Simulation summary

RPBE//rev-vdW-DF2 gives the reaction H2* → 2 H* on Ru(10-15) precovered with 2.4 PhEt per nm² (1.69 nm² cell, PhEt: ethylbenzene) (remark: not checked against measurements; an adsorbed state may be short-lived; it may split as it lands) a reaction energy relative to isolated adsorbed species, without coadsorbate interactions of -1.39 eV. RPBE//rev-vdW-DF2 gives the reaction Ru(Me-amd)2(CO)2* + H* → Ru(Me-amd)(CO)2* + HMe-amd* on Ru/Si-terminated CsCl-type RuSi(110) (HMe-amd: N,N'-dimethylacetamidine, Me-amd: N,N'-dimethylacetamidinate) (remark: this method puts whole depositions too far uphill) a reaction energy relative to isolated adsorbed species, without coadsorbate interactions of -2.22 eV. HSE06-D3(BJ)//r²SCAN+rVV10 gives the reaction O-H* + SnBr4 → O-SnBr3* + HBr (first ligand exchange) on OH-terminated amorphous InGaZnO4 (6.9 OH nm⁻²) (simulation cell of area 1.16 nm²) (remark: not checked against measurements; one patch of a glass that a learned potential made; other bonds change too) a reaction energy from separated reactants to separated products of -0.54 eV, an energy of the adsorbed products relative to the separated reactants, prior to desorption of -1.01 eV and an energy required to desorb the gaseous product of 0.47 eV. optB88-vdW//rev-vdW-DF2 predicts that the ethylcyclopentadienyl elimination step Al(CH3CH(CH2)CH3)(EtCp)* ⟶ Al(CH3CH(CH2)CH3)* + EtCp* on a RuAl(110) slab with mixed Al/Ru termination (remark: this method puts whole depositions too far uphill; an adsorbate's ring lies on the surface, and has nearly left its metal) has a reaction energy relative to isolated adsorbed species, without coadsorbate interactions of -0.33 eV. r²SCAN+rVV10//rev-vdW-DF2 predicts that the reaction CHCCHC* → CCHC* + CH* on Ir(111) precovered with 5.8 O per nm² (1.03 nm² cell) (remark: not checked against measurements) has a reaction energy relative to isolated adsorbed species, without coadsorbate interactions of 0.01 eV. optB88-vdW//rev-vdW-DF2 predicts that CHNH2(a) → CNH2(a) + H(a) on CoSi2(110)-Co/Si (remark: not checked against measurements) has a reaction energy relative to isolated adsorbed species, without coadsorbate interactions of 0.48 eV. r²SCAN+rVV10//rev-vdW-DF2 gives the reaction HfI4* + SiH3* → HfI3* + SiH3I* on Si-terminated HfSi(210) (axes b < c < a) (remark: this method puts whole depositions too far uphill) a reaction energy relative to isolated adsorbed species, without coadsorbate interactions of 0.26 eV. RPBE//r²SCAN+rVV10 gives the etch step (*N)SiF3 + HF(g) + NH3(g) → *NH + NH3(g) + SiF4(g) (HF breaking the last Si-N back bond, with NH3 as the proton's relay; once the site has reacted with 2 HF) on amorphous Si3N4 with 4.3 NH2 and 4.3 NH per nm² (at the Si that starts bonded to F at 1.57, F at 1.58, F at 1.59 and N at 1.68 Å, whose 1.68 Å bond breaks, 1.16 nm² cell) (remark: not checked against measurements; its edge-sharing tetrahedra may be unusually reactive; one patch of a glass that a learned potential made; one site of one small amorphous model; the reference surface relaxed to a lower form; the surface is metastable, as it has a lower form) a reaction energy from separated reactants to separated products of -1.40 eV, a ΔE (separated reactants → adsorbed products) of -1.58 eV and an E(both gaseous products desorbed) − E(both adsorbed) of 0.18 eV.